W2AlC (P63/mmc) / HSE06 / DOS near EF (about ±0.2 eV) 0.408 states/eV per atom / Hill shear modulus 121.5 GPa / Young's modulus E in the Hill approximation 310.1 GPa / C11 360.9 GPa / C12 107.6 GPa / C13 194.6 GPa
Ir4AgCu (Amm2), [010] axis strained uniaxially by -1.2% / r2SCAN / DOS near EF (about ±0.2 eV) 1.120 states/eV per atom / elastic strain energy 1.839 meV/atom / uniaxial normal stress (compression negative) -3.926 GPa
TaTiCu (P4/nmm) / r2SCAN / DOS near EF (about ±0.2 eV) 0.786 states/eV per atom
YbPt5 (Cm), +2% biaxial strain in the (001) plane, other dimensions held / r2SCAN / DOS near EF (about ±0.2 eV) 0.803 states/eV per atom
Mn2Ga3 (P-3m1), (0001) biaxial strain, ε = -2.4% / PBEsol / DOS near EF (about ±0.2 eV) 0.626 states/eV per atom / near-EF spin polarization 26.81 % / maximum local spin moment 1.614 μ_B / E_MAE (easy axis > 0) 0.028 meV/atom / magnetocrystalline anisotropy energy density (positive for an easy axis) 0.325 MJ/m³ / orbital contribution to the magnetic moment of the most magnetic element 0.021 μ_B
WC (P63/mmc), at the lattice parameters of WN / PBEsol / DOS near EF (about ±0.2 eV) 0.276 states/eV per atom
WAlSe4 (Cmmm) / r2SCAN+rVV10 / DOS near EF (about ±0.2 eV) 0.659 states/eV per atom
Co3In2B2 (Cmmm) / PBEsol / DOS near EF (about ±0.2 eV) 0.642 states/eV per atom / near-EF spin polarization -2.15 % / Hill shear modulus 62.88 GPa / Young's modulus E in the Hill approximation 168.3 GPa / maximum local spin moment 0.075 μ_B / Hill-averaged Poisson ratio 0.338
Sc3CuO (Cmcm), [100] axis strained uniaxially by -1% / PBEsol / DOS near EF (about ±0.2 eV) 0.864 states/eV per atom / elastic strain energy 0.790 meV/atom / uniaxial normal stress (compression negative) -1.508 GPa
Mn3Co4Ga (P4/mmm) / r2SCAN (remark: doubtful) / DOS near EF (about ±0.2 eV) 0.848 states/eV per atom / near-EF spin polarization 42.88 %
SnSi3C2Ge2 (Cm), P = 6 GPa / PBEsol / DOS near EF (about ±0.2 eV) 0.219 states/eV per atom
LaPt5 (P6/mmm) / PBEsol / DOS near EF (about ±0.2 eV) 0.717 states/eV per atom
LaPd2Sb (Fm-3m) / mBEEF / DOS near EF (about ±0.2 eV) 0.344 states/eV per atom / ⟨vF⟩ 5.629 10⁵ m/s
AuZnAs (P63mc) / PBEsol / DOS near EF (about ±0.2 eV) 0.164 states/eV per atom / Hill shear modulus 13.75 GPa / Young's modulus E in the Hill approximation 38.95 GPa / C11 143.3 GPa / C12 129.2 GPa / C13 47.60 GPa
ScMn2Zn4 (I4/mmm) / PBEsol (remark: not the ground state) / DOS near EF (about ±0.2 eV) 0.786 states/eV per atom / near-EF spin polarization -17.44 % / Hill shear modulus 59.16 GPa / Young's modulus E in the Hill approximation 145.4 GPa / C11 178.9 GPa / C12 77.89 GPa
TaPtTe4 (P2/m) / LDA / DOS near EF (about ±0.2 eV) 0.645 states/eV per atom
YFeGa (P4/nmm) / LDA / DOS near EF (about ±0.2 eV) 0.763 states/eV per atom
Au2CuBi (Fm-3m) / r2SCAN / DOS near EF (about ±0.2 eV) 0.482 states/eV per atom / ⟨vF⟩ 8.511 10⁵ m/s
AlVSe4 (P2/m), on the lattice of AlTaSe4 / v2-sregTM / DOS near EF (about ±0.2 eV) 0.513 states/eV per atom / near-EF spin polarization 44.63 % / maximum local spin moment 0.790 μ_B
Ti2MoS4Se2 (Cm) / r2SCAN+D3(BJ) / DOS near EF (about ±0.2 eV) 0.506 states/eV per atom
Sr2MgPd4Sb3 (P-4m2), (100) biaxial strain, ε = +2.4% / r2SCAN / DOS near EF (about ±0.2 eV) 0.414 states/eV per atom / mean in-plane stress σ∥ (positive = tensile) 3.246 GPa
TiAl7 (Fm-3m), +2% biaxial strain parallel to (001), zero out-of-plane strain / PBEsol / DOS near EF (about ±0.2 eV) 0.667 states/eV per atom / elastic strain energy 8.181 meV/atom / mean in-plane stress σ∥ (positive = tensile) 3.948 GPa
ZrTe (P-6m2) / optB88-vdW / DOS near EF (about ±0.2 eV) 0.168 states/eV per atom / ⟨vF⟩ 2.645 10⁵ m/s
Sr4Ni3P (Pmm2) / r2SCAN / DOS near EF (about ±0.2 eV) 0.507 states/eV per atom